Calculated properties

Q: What does DFT (r2SCAN) give for an O atom (bonded to 1 In and 2 Ga; 3.47 Å from the defect) at interstitial H (charge -1; as H on metal; nearest metals Ga at 1.8 Å, In at 2.0 Å, Zn at 2.3 Å, Ga at 2.9 Å and In at 3.2 Å) in amorphous-phase InGaZnO4 (remark: not checked against measurements; a learned potential made the glass; usually not the lowest form at this charge; includes a lasting rearrangement of the glass; without the cell's charged background, about 0.2 eV higher per unit of positive charge; with the core hole its sign may differ)?
A: The initial-state oxygen 1s core-electron binding energy minus its mean value in the film without defects is -0.33 eV and the O 1s binding energy shift in the initial-state approximation, relative to the same atom without the defect is -0.13 eV.